Computed values

amorphous Si3N4 with 4.3 NH2 and 4.3 NH per 100 Å² of surface, reaction [CH3O3S]* + HfCp(NMe2)3 → NMe2* + [CH3O3S]Hf(C5H5)(NMe2)2 (HfCp(NMe2)3 = (cyclopentadienyl)tris(dimethylamido)hafnium) at a full inhibitor layer of methanesulfonic acid (bound by MeSO3H + NH2* → CH3SO3* + NH3; 3.4 per nm²), 1.16 nm² supercell, gas pressure 10 Pa | transition-state theory on HSE06-D3(BJ)//r2SCAN+rVV10 (remark: not checked against measurements; from a constrained structure, not a true saddle; its edge-sharing tetrahedra may be unusually reactive; one patch of a glass that a learned potential made; the final products' energy is unknown; the slab has a lower form; with estimated vibrations) | log10 of the net rate per site in s⁻¹, ignoring competing reactions (150 °C): -44.7 | log10 of the net rate per site in s⁻¹, ignoring competing reactions (250 °C): -37.0 | log10 of the net rate per site in s⁻¹, ignoring competing reactions (350 °C): -31.7
amorphous HfO2 surface with an OH density of 6.7 nm⁻², reaction MoCl5 → MoCl4* + Cl* at a full inhibitor layer of 3-hexyne (bound by hexyne + H* → C6H11*; 2.5 per nm²), 1.19 nm² supercell, gas pressure 10 Pa | transition-state theory on optB88-vdW//r2SCAN+rVV10 (remark: not checked against measurements; an unconfirmed saddle; in the adsorbed product the ligand only bridges to the surface; includes a rearrangement of the surface; one patch of a glass that a learned potential made; the adsorbed precursor is ionized, so this holds only at about one per cell; the product can fall back, so it assumes a further step that takes 1 s; with estimated vibrations) | log10 of the net rate per site in s⁻¹, ignoring competing reactions (250 °C): -2.8 | log10 of the net rate per site in s⁻¹, ignoring competing reactions (400 °C): -2.9 | log10 of the net rate per site in s⁻¹, ignoring competing reactions (550 °C): -4.7
amorphous SiO2 surface with an OH density of 4.1 nm⁻², reaction O-H* + Ru(EtCp)(dmpd) → O-Ru(EtCp)* + Hdmpd (Ru(EtCp)(dmpd) = (2,4-dimethylpentadienyl)(ethylcyclopentadienyl)ruthenium) at a full inhibitor layer of trimethoxy(propyl)silane (bound by Si(nPr)(OMe)3 + H* → SiC5H13O2* + CH4O; 2.8 per nm²), 1.45 nm² supercell, gas pressure 10 Pa | transition-state theory on ωB97M-V//r2SCAN+rVV10 (remark: not checked against measurements; from a constrained structure, not a true saddle; one patch of a glass that a learned potential made; the final products' energy is unknown; the slab has a lower form; with estimated vibrations) | log10 of the net rate per site in s⁻¹, ignoring competing reactions (150 °C): -38.7 | log10 of the net rate per site in s⁻¹, ignoring competing reactions (250 °C): -31.7 | log10 of the net rate per site in s⁻¹, ignoring competing reactions (350 °C): -26.8
clean (0001) surface of ruthenium, reaction Ru(PhEt)(Et-chd) → Ru(PhEt)* + Et-chd* (Ru(PhEt)(Et-chd) = (1-ethyl-1,4-cyclohexadiene)(ethylbenzene)ruthenium) at a full inhibitor layer of (dimethylamino)trimethylsilane (bound by SiMe3(NMe2) → SiC5H14N* + ½ H2; 1.9 per nm²), 1.57 nm² supercell, gas pressure 10 Pa | transition-state theory on r2SCAN+rVV10 (remark: not checked against measurements; a by-product's leaving isn't counted; a spectator ligand has slipped on or left its metal; from a constrained structure, not a true saddle; the inhibitors move aside, over an unknown barrier; with estimated vibrations) | log10 of the net rate per site in s⁻¹, ignoring competing reactions (150 °C): -23.9 | log10 of the net rate per site in s⁻¹, ignoring competing reactions (250 °C): -19.4 | log10 of the net rate per site in s⁻¹, ignoring competing reactions (350 °C): -16.3
amorphous Al2O3 surface with an OH density of 7.2 nm⁻², reaction C2F3O2* + H* → CF3COOH at a full inhibitor layer of CF3COOH (bound by CF3COOH + OH* → C2O2F3* + H2O; 3.6 per nm²), 1.11 nm² supercell | transition-state theory on ωB97M-V//r2SCAN+rVV10 (remark: r2SCAN+rVV10 missed its lab check on layers' densities and losses; one patch of a glass that a learned potential made; the loss may only thin the layer; the slab has a lower form) | log10 of the net rate per site in s⁻¹, ignoring competing reactions (150 °C): -0.4 | log10 of the net rate per site in s⁻¹, ignoring competing reactions (250 °C): 3.1 | log10 of the net rate per site in s⁻¹, ignoring competing reactions (350 °C): 5.5 | log10 of the net rate per site in s⁻¹, ignoring competing reactions (450 °C): 7.0
clean (110) surface of tungsten, reaction Hf(NMe2)4 → Hf(NMe2)3* + NMe2* (Hf(NMe2)4 = tetrakis(dimethylamido)hafnium) at a full inhibitor layer of acetic acid (bound by AcOH → C2H3O2* + ½ H2; 7.4 per nm²), 1.48 nm² supercell, gas pressure 10 Pa | transition-state theory on r2SCAN+rVV10 (remark: not checked against measurements; from a constrained structure, not a true saddle; the final products' energy is unknown; the inhibitors move aside, over an unknown barrier; with estimated vibrations) | log10 of the net rate per site in s⁻¹, ignoring competing reactions (150 °C): -74.4 | log10 of the net rate per site in s⁻¹, ignoring competing reactions (250 °C): -61.5 | log10 of the net rate per site in s⁻¹, ignoring competing reactions (350 °C): -52.8
bare Cu(111), reaction Hf(NO3)4 → HfN4O12* (with its ring open) at a full inhibitor layer of aniline (bound by aniline → C6H6N* + ½ H2; 5.4 per nm²), less one molecule per cell,, 1.48 nm² cell, gas at 10 Pa | transition-state theory on rev-vdW-DF2//r2SCAN+rVV10 (remark: not checked against measurements; from a constrained structure, not a true saddle; the product can fall back, so it assumes a further step that takes 1 s; the top may be a constrained point on the way into the layer; with estimated vibrations) | log10 of the net rate per site in s⁻¹, ignoring competing reactions (150 °C): -21.2 | log10 of the net rate per site in s⁻¹, ignoring competing reactions (250 °C): -17.2 | log10 of the net rate per site in s⁻¹, ignoring competing reactions (350 °C): -15.3
bare TiN(100) slab, reaction InMe3 → C3H8In* + H* (by C-H scission, with the H going to the surface's N; InMe3 = trimethylindium), 1.16 nm² supercell, gas pressure 10 Pa | transition-state theory on rev-vdW-DF2//r2SCAN+rVV10 (remark: this method missed its lab check on sticking probabilities; the product can fall back, so it assumes a further step that takes 1 s; with estimated vibrations) | log10 of the net rate per site in s⁻¹, ignoring competing reactions (150 °C): -16.0 | log10 of the net rate per site in s⁻¹, ignoring competing reactions (250 °C): -15.6 | log10 of the net rate per site in s⁻¹, ignoring competing reactions (350 °C): -15.4 | log10 of the net rate per site in s⁻¹, ignoring competing reactions (450 °C): -15.2
amorphous Ta2O5 surface with an OH density of 4.7 nm⁻², reaction O-H* + RuCpEt(CO)2 → O-Ru(C5H5)(CO)2* + C2H6 (RuCpEt(CO)2 = dicarbonyl(cyclopentadienyl)(ethyl)ruthenium), 1.27 nm² supercell, gas pressure 10 Pa | transition-state theory on ωB97M-V//r2SCAN+rVV10 (remark: r2SCAN+rVV10 missed its lab check on sticking probabilities; one patch of a glass that a learned potential made; the slab has a lower form) | log10 of the net rate per site in s⁻¹, ignoring competing reactions (150 °C): -1.3 | log10 of the net rate per site in s⁻¹, ignoring competing reactions (250 °C): -1.4 | log10 of the net rate per site in s⁻¹, ignoring competing reactions (350 °C): -1.4 | log10 of the net rate per site in s⁻¹, ignoring competing reactions (450 °C): -1.5
clean (110) surface of molybdenum, reaction MoCp2H2 → C10H11Mo* + H* (by C-H scission; MoCp2H2 = bis(cyclopentadienyl)dihydridomolybdenum) at a full inhibitor layer of aniline (bound by aniline → C6H6N* + ½ H2; 2.6 per nm²), 1.54 nm² supercell, gas pressure 10 Pa | transition-state theory on rev-vdW-DF2//r2SCAN+rVV10 (remark: not checked against measurements; an upper limit; from a constrained structure, not a true saddle; the final products' energy is unknown; the true top may be higher; with estimated vibrations) | log10 of the net rate per site in s⁻¹, ignoring competing reactions (150 °C): -18.6 | log10 of the net rate per site in s⁻¹, ignoring competing reactions (250 °C): -15.3 | log10 of the net rate per site in s⁻¹, ignoring competing reactions (350 °C): -13.0
bare Co(0001), reaction Mo(MeCp)(CO)2(NO) → Mo(MeCp)(CO)(NO)* + CO* (Mo(MeCp)(CO)2(NO) = dicarbonyl(methylcyclopentadienyl)(nitrosyl)molybdenum), 0.84 nm² cell, gas at 10 Pa | transition-state theory on r2SCAN+rVV10 (remark: this method missed its lab check on sticking probabilities; a higher saddle may lie on the way; the product can fall back, so it assumes a further step that takes 1 s) | log10 of the net rate per site in s⁻¹, ignoring competing reactions (150 °C): 3.9 | log10 of the net rate per site in s⁻¹, ignoring competing reactions (250 °C): 3.5 | log10 of the net rate per site in s⁻¹, ignoring competing reactions (350 °C): 3.1 | log10 of the net rate per site in s⁻¹, ignoring competing reactions (450 °C): 2.8
amorphous WO3 with 4.1 OH per nm² (a model of tungsten's native oxide), reaction RuCpEt(CO)2 → Ru(C5H5)Et(CO)* + CO (RuCpEt(CO)2 = dicarbonyl(cyclopentadienyl)(ethyl)ruthenium), 1.46 nm² cell, gas at 10 Pa | transition-state theory on optB88-vdW//r2SCAN+rVV10 (remark: r2SCAN+rVV10 missed its lab check on sticking probabilities; may be too low, as electrons probably enter the slab's coarsely sampled conduction band; one patch of a glass that a learned potential made; with estimated vibrations) | log10 of the net rate per site in s⁻¹, ignoring competing reactions (150 °C): -12.9 | log10 of the net rate per site in s⁻¹, ignoring competing reactions (250 °C): -10.6 | log10 of the net rate per site in s⁻¹, ignoring competing reactions (350 °C): -9.1 | log10 of the net rate per site in s⁻¹, ignoring competing reactions (450 °C): -7.9